Simulation summary

Task: estimate the r2SCAN+rVV10 result for the short-circuited TaN(111)/Pca2_1-Hf₀.₅Zr₀.₅O₂(001)/TaN(111) heterostructure with each electrode terminated by its Ta plane (8 cation planes thick, ordered alloy, rock-salt TaN strained to fit the film, abrupt single-domain model, polarization counted from cubic fluorite, polarized from bottom to top, with one O moved from the film's outermost layer into the electrode at the top interface, one per 79 Å², neutral cell, planes counted from the interface that the polarization points away from) (remark: not checked against measurements; an electrode reconstructed; the vacancy moved or changed its form; the defect is spread over several sites).
Answer: defect-induced band shift in cation layer 7 with respect to the Fermi level -0.13 eV and defect-induced band shift in cation layer 8 with respect to the Fermi level -0.16 eV

Task: estimate the r2SCAN result for an O atom (neighbours Ga at 1.84 Å (which has 4 O), In at 2.02 Å (3 O), In at 2.25 Å (5 O); 4.25 Å from the defect) at interstitial H (charge 0; as a hydroxyl; nearest metals Ga at 2.4 Å, Ga at 2.6 Å, In at 2.7 Å, In at 2.8 Å and Ga at 2.8 Å) in amorphous In-Ga-O with In:Ga = 1:1 (remark: a learned potential made the glass; this form is never the stable one in HSE06).
Answer: spin-up minus spin-down s-electron count in the atomic PAW sphere 0.005 electrons and spin-up minus spin-down p occupancy of the atom's PAW sphere 0.051 electrons

Task: estimate the r2SCAN result for an O atom (bonded to 3 Ga at 1.85 to 1.90 Å) (the higher in coupling of 2 such) in amorphous indium gallium zinc oxide with an atomic ratio of In:Ga:Zn = 2:3:1 (defect-free, quenched sample 1) (remark: such values missed their lab check; a learned potential made the glass).
Answer: ¹⁷O quadrupole coupling C_Q (eQV_zz/h) 6.10 MHz and η (EFG) 0.20

Task: estimate the rev-vdW-DF2//r2SCAN+rVV10 result for the reaction O-H* + MoO2Cl2 → O-MoOCl2(OH)* on amorphous Ta₂O₅ surface bearing 4.7 OH groups per nm² (1.27 nm² cell) (remark: r2SCAN+rVV10 missed its lab check on barriers; a lower path may exist; a proton moves first, over the path's highest saddle; one patch of a glass that a learned potential made; the slab has a lower form).
Answer: transition-state energy of a proton's move on adsorption (relative to the separated reactants) -0.90 eV

Task: estimate the r2SCAN+rVV10 result for a Ru atom (in C7H5O2Ru; bonded to 7 C, and to O of the surface) of the adsorbed product of the step O-H* + RuCpEt(CO)2 → O-Ru(C5H5)(CO)2* + C2H6 on α-cristobalite SiO₂(101) surface with 4.9 single silanol groups per nm² (coverage 0.61 per nm²) (remark: the product may have lower forms).
Answer: min. Ru-C bond distance 1.86 Å, longest Ru-C bond distance 2.31 Å, adsorbate–surface Ru–O bond length 2.08 Å and height along the surface normal, measured from the adsorbate-free slab's topmost heavy atom 1.5 Å

Q: What does a collision-limit estimate on ωB97M(2)//PBE0-D3(BJ) give for the gas-phase reaction Si(OMe)3(OSiH3) → Si(OMe)2(OSiH3) + OMe (remark: not checked against measurements)?
A: The log10 of the upper limit to the high-pressure-limit rate constant (s⁻¹) at 200 °C is -37.8, the log10 of the upper limit to the high-pressure-limit rate constant (s⁻¹) at 300 °C is -27.7 and the log10 of the upper limit to the high-pressure-limit rate constant (s⁻¹) at 400 °C is -20.7.

Task: estimate the r2SCAN result for an O atom (bonded to 1 In, 1 Ga and 2 Zn; 2.62 Å from the defect) at interstitial H (charge -1; as H on metal; nearest metals Zn at 1.7 Å, Zn at 1.8 Å, Ga at 2.2 Å, Zn at 2.9 Å and Zn at 3.1 Å) in amorphous indium gallium zinc oxide with an atomic ratio of In:Ga:Zn = 1:1:2 (remark: not checked against measurements; a learned potential made the glass; usually not the lowest form at this charge; includes a lasting rearrangement of the glass; without the cell's charged background, about 0.2 eV higher per unit of positive charge; with the core hole its sign may differ).
Answer: O 1s XPS binding energy shift (initial-state approximation) referenced to the mean of all O sites in the defect-free film 0.01 eV and initial-state ΔBE(O 1s) vs. the same atom without the defect -0.09 eV

Task: estimate the RPBE result for ordered C-for-In substitution (1 per 8 In sites) in InP (F4̄3m, cubic) (neutral In7CP8 cell of symmetry F-43m, in shear on (111) along [11-2], other stresses relaxed) (remark: not checked against measurements; the pure host may fail in another way; earlier instabilities weren't tested).
Answer: Δτ_ideal/τ_ideal(pure host) -42.5 %

Q: What does PBEsol give for (Ca, Hf)-codoped AlN in the rocksalt structure (16.7% and 16.7% of cation sites, respectively) (stress-free, one quasi-random Al32Ca8Hf8N48 cell) (remark: not checked against measurements)?
A: The a-axis length is 4.308 Å.

Q: What does PBEsol on HSE06 geometries give for substitutional carbon on the oxygen site (CO) in α-Al₂O₃ (charge -1, spin 1/2, about C2 symmetry, nucleus: O with 4 Al at 1.80 to 2.09 Å, 2.64 Å from the atom with the most spin, mean of 2 alike)?
A: The isotropic part of the ¹⁷O hyperfine tensor is -1.47 MHz, the A_dip(¹⁷O) (A∥ = A_iso + 2A_dip) is -1.37 MHz and the atomic spin population (Voronoi partitioning) is 0.007 electrons.

Task: estimate the ωB97M-V/SMD//B3LYP-D4 result for the aqueous cleavage of the Si-N bond of Si(OH)3-NHSiH3 (a cluster model of silicon nitride) by H2O2 (keeping its O-O bond) (3 further explicit waters, etchant at 1 mol/L, associative path) (remark: this method missed its lab check; the change with temperature is unreliable; ωB97M-V's Si-N barriers are far below those from measured etch rates).
Answer: ΔG‡(80 °C, largest rise from reactants or any earlier minimum) 102.8 kJ mol⁻¹ and log10 of the Eyring rate constant per bond (s⁻¹) at 80 °C and 1 M etchant -2.3

Task: estimate the RPBE result for an individual Mo atom on the (100) surface of Cu (remark: the same calculation in r2SCAN+rVV10 missed its lab check on metal adatoms).
Answer: Eb of the adatom relative to the free atom (negative = bound) -2.176 eV